First-principles data

Formula, Space group, Case, Method, Remark, Result, experiment
CaPS3, "R-3, No. 148", "2D slab, 1 layer", HISS, -, ionization energy 8.0 eV, -
KAcSeTe, R3m, "Bi substituting for Se, 1 in 7", DFT (PBEsol), -, net spin moment of the cell 0.999 μB; largest spin moment on one atom 0.298 μB, -
Sr3Mg2In9, "C2/m, No. 12", "substitutional silver on the indium site (Ag(In)) (8-fold site), 1 in 18", r²SCAN+rVV10, -, density of states within about 0.4 eV of the Fermi level 0.316 states/eV per atom, -
Au3InSb2, "I4/mmm, No. 139", "(110) face, 11.2 Å film", r²SCAN+SOC, -, density of states within about 0.2 eV of the Fermi level 0.438 states/eV per atom, -
CaSb7Te6, "Pm, No. 6", close pair, HSE06 hybrid DFT, doubtful: it includes the strain energy of another functional's geometry, interaction energy of the pair (negative for attraction) 0.320 eV, -
CuH6N2Br, "C2/c, No. 15", "substitutional tellurium on the bromine site (Te(Br)), 25% Te", MS-B86bl, -, net spin moment of the cell 0.999 μB; largest spin moment on one atom 0.235 μB, -
Sr2CaInN, "P4/mmm, No. 123", "substitutional hafnium on the strontium site (Hf(Sr)), 1 in 12", TM, doubtful: it includes the strain energy of another functional's geometry, substitution energy -1.2 eV, -
AgAlS2, "R-3m, No. 166", -, HSE06 hybrid DFT, -, calculated widest gap near the Fermi level 2.683 eV; calculated gap between filled and empty levels 2.683 eV, "AgAlS2 (chalcopyrite, I-42d): band gap = 3.13 eV"